Calculated properties

second transition state in the aqueous cleavage of the Si-O bond of Si(OH)3-OSiH3 (a cluster model of SiO2) by acetic acid, 3 further explicit waters, etchant at 1 mol/L, associative path; at this point: Si-O breaks and H transfer by ωB97M-V/SMD//B3LYP-D4 -> bond order (Wiberg) of the Si–O linkage to the departing fragment 0.20, intrinsic atomic orbital (IAO) charge on the Si center 1.90 e, IAO charge q(O) of the leaving atom -0.88 e
SiC (silicon carbide) (P63mc), one Tl atom replacing one Si atom at the (5,3)-type triple Shockley SF on (0001), 4H polytype, Zhdanov numbers counted towards the Si face, charge -1 by r2SCAN (VASP) -> Q_Bader(Tl), site nearest the fault plane 0.8 e, d_min(Tl–C) at the site closest to the fault plane 2.160 Å, off-center displacement of Tl at the site closest to the fault plane 0.00 Å, Q_Bader(Tl), far from the fault 0.8 e, shortest Tl–C bond length far from the fault 2.163 Å, off-site shift Δr(Tl) at a site remote from the fault 0.01 Å
the product complex of the gas-phase ligand exchange CrO2Cl2 + Al(CH3)3 → CrO2(CH3)Cl + Al(CH3)2Cl, singlet by ωB97X-D3(BJ) -> d(Cr–Cl) for the bond broken by the reaction 3.46 Å, Cr–Cl Mayer BO (bond cleaved in the reaction) 0.07, d(Al–C) for the bond broken by the reaction 4.06 Å, Al–C Mayer BO (bond cleaved in the reaction) 0.00, d(Cr–C) for the bond formed by the reaction 1.96 Å, Mayer bond order of the new Cr–C bond made by the reaction 1.07
Ru(C2H5)(CO)2(a) → Ru(CO)2(a) + C2H5(a) on the ruthenium (10-11) surface by optB88-vdW//rev-vdW-DF2 (remark: this method puts whole depositions too far uphill) -> reaction energy relative to isolated adsorbed species, without coadsorbate interactions -0.12 eV
RhSi (rhodium silicide) (P213), 0.2 at.% excess Rh by RPBE + dilute-defect thermodynamics (remark: the same calculation in r2SCAN missed its lab check on diffusion in compounds) -> Q_eff (E_f + Em) for diffusion via Rh vacancies at 300 °C 4.57 eV, Q_eff (E_f + Em) for diffusion via Si vacancies at 300 °C 0.70 eV, total effective activation energy Q for diffusion by the Rh antisite/vacancy defect pair at 300 °C, sum of formation and migration terms 0.62 eV, Arrhenius activation energy of diffusion by Rh interstitials at 300 °C, including defect formation and migration 3.81 eV, Arrhenius activation energy of diffusion by Si interstitials at 300 °C, including defect formation and migration 6.12 eV
dissociative electron ionisation of an isolated TiCl3(NC4H8) molecule giving neutral TiCl2(NC4H8), Cl⁺ and 2 outgoing electrons, ligand: pyrrolidino by B2GP-PLYP-D3(BJ)//ωB97X-D3(BJ) (remark: not checked against measurements) -> thermochemical onset at 0 K 17.27 eV
Si–N bond cleavage by aqueous OH⁻ in the silicon nitride cluster model Si(NHSiH3)(OH)2-NHSiH3, 3 further explicit waters, etchant at 1 mol/L, associative path by ωB97M-V/C-PCM//B3LYP-D4 (remark: this method missed its lab check; ωB97M-V's Si-N barriers are far below those from measured etch rates) -> overall free-energy barrier ΔG‡ (25 °C, largest climb from the reactants or any earlier minimum) 59.8 kJ/mol, log10 of the Eyring rate constant per bond (s⁻¹) at 25 °C and 1 M etchant 2.3
sinoite (disilicon dinitride oxide), F-vacancy pair (FO–VN), in its lowest form at each charge by HSE06 (remark: not checked against measurements) -> formation energy change ΔE_form at the VBM for defect charge -2 and a -1.5% hydrostatic change in cell volume 11 meV, formation energy change ΔE_form at the VBM for defect charge -2 and a +1.5% hydrostatic change in cell volume 4 meV, change in defect formation energy at -2% biaxial strain in the (001) plane for charge state -2, with the Fermi level at the VBM 298 meV, change in defect formation energy at +2% biaxial strain in the (001) plane for charge state -2, with the Fermi level at the VBM -255 meV, ΔEf (q = -2, EF = E_VBM) at -1% strain under uniaxial stress along [100] 26 meV, ΔEf (q = -2, EF = E_VBM) at +1% strain under uniaxial stress along [100] -44 meV
reaction Ti(CH3CH(CH3)O)3(NH)* → Ti(CH3CH(CH3)O)3N* + H* on N/Ti-terminated TiN(100) by RPBE//rev-vdW-DF2 (remark: this method puts whole depositions too far uphill) -> reaction energy relative to isolated adsorbed species, without coadsorbate interactions 0.81 eV
Hf_W with an adjacent S vacancy in freestanding single-layer 2H-WS2 by HSE06 (remark: not checked against measurements) -> formation energy when neutral (from hcp Hf, bcc W and α-S) 2.56 eV
the gas-phase dissociation NMe3⁺ → CH2NMe2⁺ + H, parent molecule: trimethylamine by ωB97M-V//ωB97X-D3(BJ) (remark: not checked against measurements) -> fragmentation energy at 0 K 1.65 eV
CoCp2 adsorbed on bare Rh(111), coverage 1.01 per nm², intact by rev-vdW-DF2 (remark: the same calculation in r2SCAN+rVV10 missed its lab check; the clean slab may have lower forms) -> adsorption energy E_ads (negative = exothermic) -1.84 eV
Ir (iridium) (Fm-3m), Cl interstitial at the 60° 1/2⟨110⟩ dislocation, Burgers vector 1/2⟨110⟩, line along ⟨110⟩, glide plane (111), one defect per 8.1 Å of line by PBEsol -> shortest interatomic distance to Cl at the core 2.3 Å, Löwdin charge on Cl at the dislocation core 0.11 e, separation between the most favourable binding site and the centre of the dislocation core 6.0 Å, percentage excess in Voronoi volume at its preferred site in the pristine core 5.1 %
non-crystalline SiCN hydrogenated to 39 at.% H (cell formula Si36N22C28H54), reaction Si-H + HCl → Si-Cl + H2 of one molecule with one Si-H bond, at one 1.49 Å bond picked as typical, with the attacked Si bonded to 1 H, 2 N and 1 C, and the leaving H to 1 Si, with the molecule beside it, before it reacts by r2SCAN+rVV10 (remark: the glass is a bond-switching model) -> net atomic charge on the attacked Si (Bader) 2.89 e, Bader charge of the leaving hydrogen -0.66 e, partial charge (Bader) on the molecule's Cl -0.49 e, partial charge (Bader) on the transferred H 0.39 e
an adlayer of dmap on Al/Ni-terminated NiAl(110), 0.94 nm² cell, dmap: 1-dimethylamino-2-propoxide by RPBE//rev-vdW-DF2 (remark: not checked against measurements) -> ⟨ΔEf⟩ per adsorbate at 1.1 nm⁻² vs. CH4(g), H2O(g), NH3(g), H2(g) 5.55 eV, ⟨ΔEf⟩ per adsorbate at 2.1 nm⁻² vs. CH4(g), H2O(g), NH3(g), H2(g) 6.02 eV, ⟨ΔEf⟩ per adsorbate at 3.2 nm⁻² vs. CH4(g), H2O(g), NH3(g), H2(g) 5.99 eV, ⟨ΔEf⟩ per adsorbate at 4.3 nm⁻² vs. CH4(g), H2O(g), NH3(g), H2(g) 6.21 eV
aqueous-phase [ReO3Cl(OH)(H2O)]−, distorted octahedral, singlet by ωB97M-V/SMD//B3LYP-D4 with no outer waters -> IAO-derived charge on the rhenium atom 2.14 e, IAO partial charge on coordinated Cl -0.68 e, hydroxo ligand charge q(OH) from IAO population analysis -0.50 e, mean IAO partial charge per oxo oxygen -0.69 e, net charge on the water ligand from IAO population analysis 0.11 e, partial charge on the most positive H atom from intrinsic atomic orbital analysis 0.426 e